GeSi2N4 (Cc) (-3% biaxial strain in the (001) plane, other dimensions held) was studied in HSE06@PBE, where its calculated band gap equals 5.2 eV.
Within PBE, the ruthenium nickel germanide RuNiGe4 (R-3m) is found to have a calculated band gap of 0.0 eV.
Within HSE06@PBE, the cadmium zinc telluride CdZn3Te4 (Cm) (at 12 GPa) is found to have a calculated band gap of 1.4 eV.
the indium gallium oxide InGaO3 (Cm) was studied in PBE0@PBE, where its calculated band gap equals 3.2 eV. Experiment gives InGaO3 (β-Ga2O3 type, C2/m) a band gap of 3.3 eV (approximate).
the titanium hafnium tantalum silicide Ti2HfTa2Si5 (R3m) was studied in r²SCAN+D3(BJ)-ATM, where its calculated band gap equals 0.0 eV.
GaAlPSb (R3m) was studied in GW (G₀W₀@PBE), where its calculated band gap equals 1.0 eV.
AgCrS2 (R3m) (+2% biaxial strain in the (0001) plane, other dimensions held) was studied in HSEsol, where its calculated band gap equals 1.8 eV.
Ce3HfO8 (P4/mmm) was studied in PBEsol, where its calculated band gap equals 1.9 eV.
YAlO3 (R-3c) was studied in PBE, where its calculated band gap equals 5.1 eV.
Within PW91, the cadmium magnesium selenide CdMg4Se5 (I-4m2) is found to have a calculated band gap of 1.9 eV.
Within MS2, the sodium copper indium phosphide Na2CuInP2 (P-4m2) is found to have a calculated band gap of 0.4 eV.
Li7Sn2 intermetallic (Cmmm) (+1.5% uniaxial strain along [010]) was studied in LDA+SOC, where its calculated band gap equals 0.0 eV.
the magnesium tin oxide MgSnO2 (P4mm) was studied in PBE0@PBE, where its calculated band gap equals 3.2 eV.
the scandium indium gallium oxide ScInGa2O6 (R3) (-1.5% biaxial strain in the (0001) plane, other dimensions held) was studied in WC, where its calculated band gap equals 3.2 eV.
BaSrZr2O6 (Amm2) (+3.6% biaxial strain in the (001) plane, other dimensions held) was studied in HSE06@PBE, where its calculated band gap equals 4.9 eV.
Na6BiSbO8 (P2) was studied in HSE06@PBE, where its calculated band gap equals 2.9 eV.
Within GW (G₀W₀@LDA), zinc silicon nitride (P3m1) (-0.5% uniaxial strain along [0001]) is found to have a calculated band gap of 2.0 eV.
wurtzite CdO (P63mc) (+2% biaxial strain in the (11-20) plane) was studied in PBEsol, where its calculated band gap equals 0.0 eV. Experimentally, unstrained CdO (rocksalt, Fm-3m) has a band gap of 0.84 eV (300 K, indirect).
Sc2Ta2Al3 intermetallic (P6/mmm) was studied in PBEsol, where its calculated band gap equals 0.0 eV.
Mn5FeSn2 intermetallic (Amm2) (at 10 GPa) was studied in r2SCAN, where its calculated band gap equals 0.0 eV.
SrHfO3 (Cmcm) (+1% uniaxial strain along [100]) was studied in PBEsol, where its calculated band gap equals 3.8 eV. As measured, unstrained SrHfO3 (cubic perovskite, Pm-3m) has a band gap of 6.1 eV.
Within PBEsol, cadmium pyrotantalate (Fd-3m) (+1% uniaxial strain along [110]) is found to have a calculated band gap of 2.0 eV. As measured, unstrained Cd2Ta2O7 (Fd-3m) has a band gap of 3.35 eV.
Within LDA, SiGe (P63mc) (-4.5% biaxial strain in the (11-20) plane, other dimensions held) is found to have a calculated band gap of 0.0 eV. Experiment gives Si0.5Ge0.5 (alloy, amorphous) an optical gap of 1.43 eV (film, hydrogenated a-Si,Ge:H, about 50 at.% Ge, magnetron sputtered, Tauc plot).
Within PBE, YBi2FeO6 (R3) (on the lattice of LaBi2FeO6) (remark: doubtful) is found to have a calculated band gap of 1.1 eV.